Simulation summary

Within HSE06, lead pyrotantalate (Ima2, No. 46) is found to have a calculated minimum direct band gap of 3.68 eV, a calculated E_gap with SO coupling of 3.38 eV, a mass density of 9.41 g/cm³ and an energy above the convex hull of competing phases of 33 meV atom⁻¹. Within r2SCAN+D4, VClOF6 (Pm, No. 6) is found to have a mean atomic volume of 15 Å³ per atom. YGaC3 (P6/mmm, No. 191) was studied in r2SCAN, where its solar absorptance α_s (flat surface) equals 45 %, its plasmonic figure of merit −ε′/ε″ at 532 nm equals 0.07, its power reflection coefficient at 532 nm equals 49 %, its visible light transmittance of a film 10 nm thick equals 28 % and its polarization contrast in reflectance at 532 nm equals 13 points. ZrSn2S6 (C2/m, No. 12) was studied in r2SCAN, where its electronic contribution to the dielectric constant equals 6.79, its frequency of the lowest-lying optical mode equals 35 cm-1, its highest zone-centre vibrational frequency including the LO shift equals 353 cm-1, its maximum principal refractive index n_max equals 2.86 and its largest principal Born effective charge of Zr equals 7.43 e. P3NSe3 (R3) was studied in DD-RSH-CAM with spin-orbit coupling, where its calculated bandgap energy equals 2.4 eV. Within r2SCAN, HfZrB2 (R3m) is found to have a formation energy per atom of -0.8 eV/atom. Within Boltzmann equation in PET-MAD, on a structure that the potential relaxed and DFT didn't, La6MoO12 (R-3, No. 148) (temperature: 300) is found to have a MLIP-BTE ⟨κ_lat⟩ at room temperature of 2.25 W/m·K, a lattice thermal conductivity along the most conductive direction at room temperature from the Boltzmann transport equation with a machine-learned potential of 2.57 W/m·K, a smallest principal value of the MLIP-based BTE lattice thermal conductivity tensor at room temperature of 2.10 W/m·K, a MLIP-based Boltzmann-transport lattice thermal conductivity anisotropy (highest/lowest direction) at room temperature of 1.23, a MLIP-BTE average κ_lat at room temperature with no isotope scattering of 2.26 W/m·K and a mode-averaged relative phonon linewidth ⟨Γ/ω⟩ (MLFF + BTE, 300 K) of 4.7 %. Ti2GeC MAX phase was studied in PBEsol, Reuss's bound at 300 K, where its PBEsol Reuss bulk modulus K_R at room temperature equals 161 GPa. Experiment gives it a bulk modulus of 211 GPa (MAX phase). LaZnPO (R-3m, No. 166) was studied in r2SCAN, where its mean atomic volume equals 18 Å³ per atom. sodium lanthanum sulfide (I41/amd, No. 141) (temperature: 300) was studied in Boltzmann equation in PET-MAD, on a structure that the potential relaxed and DFT didn't, where its MLIP-BTE ⟨κ_lat⟩ at room temperature equals 4.00 W/m·K, its lattice thermal conductivity along the most conductive direction at room temperature from the Boltzmann transport equation with a machine-learned potential equals 4.70 W/m·K, its smallest principal value of the MLIP-based BTE lattice thermal conductivity tensor at room temperature equals 2.62 W/m·K, its MLIP-based Boltzmann-transport lattice thermal conductivity anisotropy (highest/lowest direction) at room temperature equals 1.79, its MLIP-BTE average κ_lat at room temperature with no isotope scattering equals 4.01 W/m·K and its mode-averaged relative phonon linewidth ⟨Γ/ω⟩ (MLFF + BTE, 300 K) equals 4.1 %. Within PBEsol, NbOs3 (P63/mmc) is found to have a PBEsol temperature derivative of pressure at constant volume and 300 K of 7.09 MPa/K and an abs(mean α_L) (PBEsol, 300 K) of 6.8 10⁻⁶/K. Within anisotropic Eliashberg theory in PBEsol, epsilon-Ti2N (P42/mnm) is found to have an anisotropic Eliashberg T_c of 0.0 K. Within r2SCAN, NaZn4N3 (R-3m) is found to have a mean atomic volume of 12 Å³ per atom. SbOCl (P4/nmm) was studied in r2SCAN, where its magnetization M equals 0.0 Bohr magnetons per atom. HfRu3C (Pm-3m, No. 221) was studied in PBEsol, where its mass density equals 12.44 g/cm³ and its DOS at the Fermi level equals 0.27 per eV per atom. Within r2SCAN+rVV10, SrSnF4 (P4/nmm, No. 129) is found to have a mass density of 5.10 g/cm³, an energy above the convex hull of competing phases of 15 meV atom⁻¹ and a cohesive energy of 4.85 eV/atom. Within r2SCAN, CaSiP2 (P212121, No. 19) is found to have a calculated minimum direct band gap of 2.26 eV. B2 cesium chloride was studied in HSE06, on the structure from r2SCAN+rVV10, where its ε_∞ (HSE06) equals 2.74. As measured, it has an electronic permittivity of 2.62 (optical frequencies). ZnSi3As2 (I-4m2, No. 119) was studied in r2SCAN+D4, where its mean atomic volume equals 21 Å³ per atom. cinnabar-type mercury telluride was studied in r2SCAN+rVV10, where its magnetization M equals 0.0 Bohr magnetons per atom. Within HSE06, CsF3 (R-3m) is found to have a calculated minimum direct band gap of 4.10 eV. AgMgScBr6 (P312) was studied in optB86b-vdW, where its mass density equals 4.37 g/cm³ and its energy above the convex hull of competing phases equals 12 meV atom⁻¹. Ge2TeSe (R3m) (temperature: 600, bands: hse06, carriers: holes, doping: 19) was studied in strained cells' stresses (r2SCAN+rVV10), where its longitudinal modulus M passed to AMSET equals 59 GPa. Cu9P (Cmmm) was studied in r2SCAN, where its magnetization M equals 0.0 Bohr magnetons per atom. Within r2SCAN with independent particles and r2SCAN's gap, where absorption reaches 1 per μm, Mg2TiS4 (Cmmm, No. 65) is found to have a photon energy at which the absorption coefficient reaches 1 μm⁻¹ of 0.88 eV. rhombohedral graphitic carbon nitride (R3m, No. 160) was studied in r2SCAN+rVV10, where its magnetization M equals 0.0 Bohr magnetons per atom. Within Boltzmann equation in PET-MAD, on a structure that the potential relaxed and DFT didn't, NaAgO (I4/mmm, No. 139) (temperature: 300) is found to have an off-diagonal share of the lattice thermal conductivity at room temperature in an MLIP-based BTE calculation of 4 %, a Γ_4ph/Γ_total of heat-carrying modes (300 K, BTE, ML potential) of 11 % and a Λ at κ_cum/κ_L = 0.5 (MLP-based phonon BTE, 300 K) of 37.6 nm. SrB2C6 (P6/mmm, No. 191) was studied in PBEsol, where its direction-averaged CLTE (PBEsol, full QHA, T = 300 K) equals 4.3 10⁻⁶/K, its fraction of the positive thermal expansion canceled by negative-Grüneisen modes at room temperature (PBEsol) equals 12 % and its PBEsol thermal pressure coefficient between 300 and 1000 K equals 1.65 MPa/K. Within r2SCAN, beta-HgS (F-43m) is found to have a magnetization M of 0.0 Bohr magnetons per atom. NaLa(CO3)2 (Pmc21, No. 26) was studied in r2SCAN, where its modulus of elasticity in shear equals 21.1 GPa and its elastic modulus equals 53.8 GPa. YbCuSb (P63/mmc, No. 194) was studied in BEEF-vdW, where its magnetization M equals 0.0 Bohr magnetons per atom. NaMgPd2Sb2 (P-4m2, No. 115) was studied in r2SCAN, from the optical spectrum, where its Drude plasma frequency equals 5.91 eV.